r2SCAN gives Hg₅S₂Te₃ [I4̄m2] an energy of formation of -0.19 eV per atom.

r2SCAN predicts that Mg4La2Zn3Hg [Amm2] has an energy of formation of -0.30 eV per atom.

PET-OMAD-S (machine-learned potential) predicts that intermetallic TiNb₅In₂ [I4/mmm] has an energy of formation of -0.01 eV per atom.

LDA predicts that Mg₂Ta₂O₇ (magnesium tantalum oxide) [Fd3̄m] (remark: doubtful: it includes the strain energy of another functional's geometry) has an energy of formation of -3.03 eV per atom.